Calculated properties

## wurtzite GaN (space group P63mc), Be–Li complex (Be_i–Li_Ga), total spin moment of 1 μB in the +1 charge state and 0 μB in the 0 charge state
HSE06 hybrid DFT results
remark: it has rearranged away from the named sites; the same atoms are lower as another defect; such values missed their lab check
effective phonon energy ħΩ in charge state +1, along the +1/0 configuration coordinate: 33 meV
E(q = 0, Req of q = +1) − E(q = 0, Req of q = 0): 0.70 eV
Huang–Rhys factor for lattice relaxation after the charge-state change +1 → 0, evaluated in charge state 0: 17
effective phonon energy ħΩ in charge state 0, along the +1/0 configuration coordinate: 36 meV
emission linewidth at 0 K for electron capture by the +1 charge state: 0.43 eV

## Ru(0001) with 0.25 ML of O in hcp hollows, (2×2), band of the antisymmetric C-H stretch of CH3 bonded to C (2 modes per cell) at the reacting site after the step Pt(MeCp)Me3 → Pt(MeCp)Me2* + Me*, 1.0 nm² per periodic cell
GGA-PBEsol results
remark: such values missed their lab check in r2SCAN+rVV10; the product may have lower forms
intensity-weighted average harmonic wavenumber: 3037 1/cm

## cubic AlMo3 (space group Pm-3n), B trapped at a vacancy of Mo, B coordination: 11 Mo + 1 Al, one Al atom shifted from Al site to Mo site
r2SCAN meta-GGA results
B Bader charge: -0.88 e
Bader atomic volume of boron: 12.2 Å^3

## rock-salt AlN co-doped with 16.7 at.% Ca and 16.7 at.% Ge (cation basis), zero pressure, one Al32Ca8Ge8N48 SQS
HSE06 on r2SCAN+rVV10 geometries results
remark: not checked against measurements
valence band top measured from that of the wurtzite phase, using anion alignment: 0.19 eV
CBM relative to wurtzite CBM (aligned at the anions): 0.38 eV

## reaction Rh(acac)(cod)* → Rh(CH3C(O)CHC(CH2)O)(cod)* + H* on Rh(211) precovered with 7.3 CO per nm², 1.78 nm² cell, acac: acetylacetonate, cod: 1,5-cyclooctadiene
harmonic transition-state theory on rev-vdW-DF2 results
remark: this method missed its lab check on clean surfaces' barriers; the barrier may be too high, as the path starts above the reactants' lowest state; may be too fast, as any rise to the separated fragments isn't counted
log₁₀ of the forward rate constant kf (s⁻¹) at 200 °C: 5.4
log₁₀ of the forward rate constant kf (s⁻¹) at 300 °C: 6.5
log₁₀ of the forward rate constant kf (s⁻¹) at 400 °C: 7.4
log10 of the unblocked reaction probability per gas-surface encounter at 300 °C (no blocking by the layer): 0.0

## AlN:Zn,Zr (8.33 and 8.33 cat%, respectively), layered hexagonal structure with the layers fixed flat, 0% biaxial strain relative to the wurtzite phase's (0001) plane, one Al40Zn4Zr4N48 SQS cell
r2SCAN+rVV10 results
remark: not checked against measurements
cell parameter a: 3.165 angstrom
cell parameter c: 4.545 angstrom

## C on Ga's site with added H near the interface of Al2O3 on GaN(0001), 1.3 Å into the GaN from its (0001) gallium-face interface with Al2O3 (interface 1)
HSE06 hybrid DFT results
remark: one site in one model; not checked against measurements
binding energy with respect to atomic H (positive = exothermic binding), q = 0 → 0: 4.02 eV
binding energy with respect to atomic H (positive = exothermic binding), q = -1 → -1: 3.70 eV
energy released on binding a free H atom with the Fermi level at the bottom of the GaN conduction band: 4.02 eV

## reaction Co(iPr-dad)2* → Co(CH3CH(CH3)NCHCNCH(CH3)CH3)(iPr-dad)* + H* on Si-terminated CoSi2(111) precovered with 6.1 H per nm², 1.49 nm² cell, iPr-dad: 1,4-diisopropyl-1,4-diazabutadiene
harmonic transition-state theory on r2SCAN+rVV10//rev-vdW-DF2 results
remark: the same calculation in rev-vdW-DF2 missed its lab check on clean surfaces' barriers; any barrier to entering the layer is left out; may be too fast, as any rise to the separated fragments isn't counted
log10 of the unblocked reaction probability per gas-surface encounter at 300 °C (no blocking by the layer): -7.2

## pristine β-Ga2O3(010), surface O atom (bonded to Mo of the adsorbate; 0.1 Å above the adsorbate-free surface's top heavy atom) beside intact adsorbed MoF6, surface coverage 0.73 nm⁻²
r2SCAN ΔSCF on r2SCAN+rVV10 geometries results
remark: its lab check passed, but had no case like this; the surface is metastable, as it has a lower form; partly dissociated, with a bond stretched by over 18%; at best metastable, as a reacted form is lower; a bond of the surface opens; less sure, as electrons probably drifted into a level that the hole pulls down
binding energy Eb of the oxygen 1s level with respect to the vacuum level of the surface without adsorbates (calibrated to one measured line): 537.08 eV
O 1s core-level shift with respect to the substrate line: 0.74 eV
final-state component of the O 1s CLS (referenced to the substrate line): -0.36 eV

## gallium zinc oxide (amorphous, 5 Ga per 1 Zn), O atom (neighbours Ga at 1.81 Å (which has 3 O), Zn at 1.89 Å (4 O), Ga at 2.00 Å (5 O); 2.78 Å from the defect) at an O vacancy holding one H (charge +1; as H on metal; the missing O was bonded to 3 Ga; nearest metals Ga at 1.6 Å, Ga at 2.0 Å, Ga at 3.0 Å, Ga at 3.1 Å and Zn at 3.3 Å)
r2SCAN meta-GGA results
remark: such values missed their lab check; a learned potential made the glass; includes a lasting rearrangement of the glass
¹⁷O quadrupole coupling C_Q (eQV_zz/h): 3.65 MHz
asymmetry parameter of the nuclear quadrupole interaction: 0.65

## breaking of the Si-Ge bond in a cluster model of SiGe, SiH2(GeH3)-GeH3, by HF with H3O⁺ participation in the aqueous phase, 3 more waters included explicitly, 1 mol dm⁻³ etchant with its components already associated, proceeds associatively
ωB97M-V/C-PCM//B3LYP-D4 results
remark: this method missed its lab check; no saddle was found, so a constrained structure stands in for it; in ωB97M-V/SMD it lies below a neighboring minimum, so is no barrier from that side
Gibbs energy at 25 °C of the second transition state, where the silicon–germanium bond breaks, referenced to infinitely separated reactants: 157.3 kJ mol⁻¹

## amorphous oxide with a metal composition of In:Ga:Zn = 10:1:1, O atom (neighbours Ga at 1.84 Å (which has 4 O), Zn at 1.87 Å (4 O), In at 2.12 Å (5 O); 3.91 Å from the defect) at an O vacancy holding one H (charge -1; as H on metal; the missing O was bonded to 2 In and 1 Ga; nearest metals In at 1.6 Å, In at 2.1 Å, Ga at 2.4 Å, Zn at 3.6 Å and In at 3.9 Å)
r2SCAN meta-GGA results
remark: such values missed their lab check; a learned potential made the glass; it may ionize in a larger cell; metals trap two of the electrons, and in HSE06 such forms are almost never as stable as charge +1
¹⁷O quadrupole coupling C_Q (eQV_zz/h): 4.07 MHz
asymmetry parameter of the nuclear quadrupole interaction: 0.38

## cubic ordered InAs0.25P0.75 (space group P-43m), substitutional I impurity at the P site (I_P), alloy with an ordered atomic arrangement
DD-RSH-CAM + a hydrogenic model with r2SCAN's band mass results
E(2+/+) - E_VBM: 1.15 eV
E_CBM - E(2+/+): 0.03 eV
E(+/0) - E_VBM: 1.18 eV
E_CBM - E(+/0): 0.00 eV

## a shorted capacitor of wurtzite Al0.67Sc0.33N (0001) between Ti-ended TiN(111) electrodes, 8 cation planes thick, ordered alloy with zigzag chains of the rarer cation, rock-salt TiN strained to fit the film, single domain, with 1/3 F added for each outermost cation at its top interface, polarized away from the top interface
LDA on r2SCAN+rVV10 geometries results
remark: not checked against measurements; the electrode is strained by up to 5.6%; an interface reacted; a band edge is near the Fermi level in r2SCAN+rVV10, so carriers may spill into the film
out-of-plane electric field in the film (negative when opposite to the polarization): 8.0 MV/cm

## hexagonal La2O3 (space group P-3m1), vacancy–Hf complex (Va_La–Hf_La), lowest formation energy configuration for each q
r2SCAN meta-GGA results
remark: not checked against measurements
E(0/2-) - E_VBM: 0.88 eV
d(ET − EV)/dp, 0/-2 level: 0 meV/GPa
d(EC − ET)/dp, 0/-2 level: 2 meV/GPa

## amorphous oxide with a metal composition of In:Ga:Zn = 3:2:1, In atom (bonded to 6 O; 3.96 Å from the defect) at interstitial H (charge -1; as a hydroxyl; nearest metals Ga at 2.3 Å, In at 2.3 Å, In at 2.6 Å, In at 2.9 Å and Ga at 2.9 Å)
r2SCAN meta-GGA results
remark: not checked against measurements; a learned potential made the glass; it may ionize in a larger cell; metals trap two of the electrons, and in HSE06 such forms are almost never as stable as charge +1; without the cell's charged background, about 0.2 eV higher per unit of positive charge; with the core hole its sign may differ
In 1s XPS binding energy shift (initial-state approximation) referenced to the mean of all In sites in the defect-free film: 0.12 eV
initial-state In 1s core-level binding energy shift relative to the same atom in the defect-free structure: 0.12 eV

## reaction of GeH3F with HF to form GeH2F2 and H2 in the gas phase
transition-state theory with Eckart tunneling on CCSD(T)//ωB97X-D3(BJ) results
remark: the same calculation in ωB97M-V missed its lab check on rates; its basis overbinds saddles with such heavy atoms, so the barrier is probably too low
decadic logarithm of the reaction rate constant in cm³ per molecule per second at 100 °C in the high-pressure limit: -32.1
decadic logarithm of the reaction rate constant in cm³ per molecule per second at 200 °C in the high-pressure limit: -28.0
decadic logarithm of the reaction rate constant in cm³ per molecule per second at 300 °C in the high-pressure limit: -25.3
decadic logarithm of the reaction rate constant in cm³ per molecule per second at 400 °C in the high-pressure limit: -23.3

## rhombohedral Bi2Se3 (space group R-3m), substitutional H impurity at the Se site (H_Se), Wyckoff position 6c, coordinated by 3 Bi at an average distance of 2.85 Å
DD-RSH-CAM results
remark: this method missed its lab check
highest thermodynamically stable charge state: 1 e
lowest stable charge state q: 0.00 e

## sapphire (Al2O3), Zn–C complex (Zn_Al–C_O), charge -1, spin 1, about C1 symmetry, nucleus: Zn with 4 O at 1.95 to 2.16 Å and 1 C at 2.14 Å, part of the defect, 2.14 Å from the atom with the most spin
r2SCAN on HSE06 geometries results
CQ(⁶⁷Zn): 13.5 MHz
∫(ρ↑ − ρ↓) dV over the atom's Voronoi cell: 0.091 electrons

## amorphous In-Ga-Zn oxide (In:Ga:Zn = 3:1:1), hydroxyl's O at interstitial H (charge +1)
r2SCAN meta-GGA results
remark: such values missed their lab check; a learned potential made the glass; some sites aren't minima in HSE06; some sites include a lasting rearrangement of the glass
mean magnitude of the ¹⁷O quadrupolar coupling constant C_Q over 32 sites: 5.37 MHz
smallest absolute ¹⁷O quadrupole coupling constant C_Q among 32 sites: 3.30 MHz
greatest magnitude of C_Q = e²qQ/h for ¹⁷O among 32 sites: 6.94 MHz
standard deviation (1σ) of the magnitude of the ¹⁷O quadrupolar coupling constant C_Q over 32 sites: 0.93 MHz
mean magnitude of the ¹⁷O quadrupolar coupling constant C_Q over the 5 sites coordinated by 2 In and 1 Zn: 5.70 MHz
¹⁷O NQCC magnitude abs(C_Q), averaged over the 13 sites where it is bonded to 3 In: 5.27 MHz

## diamond cubic Si, Fe–Au complex (Fe_i–Au_Si), charge 0, spin 3/2, about Cs symmetry, nucleus: Si with 3 Si at 2.33 to 2.34 Å, 1 Au at 2.42 Å and 1 Fe at 2.91 Å, 2.91 Å from the atom with the most spin
DD-PBE0 on HSE06 geometries results
remark: the isotropic part lacks core polarization
²⁹Si isotropic hyperfine coupling constant: -20.3 MHz
²⁹Si anisotropic hyperfine parameter b (with A∥ = a + 2b): -2.04 MHz

## neutral Si–N hydrolysis of SiF3-NHSiH3 (Si3N4 cluster model) in water, 2 additional explicit water molecules, pure water, associative mechanism
LC-ωPBE-D3(BJ)/SMD//B3LYP-D4 results
remark: this method missed its lab check; no saddle was found, so a constrained structure stands in for it
relative Gibbs energy of transition state 5 (Si–N scission, 25 °C, separated reactants = 0): -3.3 kJ mol⁻¹

## amorphous In-Ga-Zn oxide (In:Ga:Zn = 2:3:1), Ga atom (bonded to 4 O at 1.84 to 1.92 Å) (the lower in coupling of 2 such), defect-free, quenched sample 7
r2SCAN meta-GGA results
remark: such values missed their lab check; a learned potential made the glass
⁷¹Ga NMR quadrupolar coupling parameter C_Q: -15.1 MHz
asymmetry parameter of the nuclear quadrupole interaction: 0.57

## H2/PtSi(011) (b < a < c setting, Si-terminated) with 6.3 Cl/nm² preadsorbed, slab cell with a surface area of 1.58 nm²
rev-vdW-DF2 results
remark: this method missed its lab check on clean surfaces; an adsorbed state may be short-lived
shift in adsorption energy vs. the clean surface (positive if weaker): 0.00 eV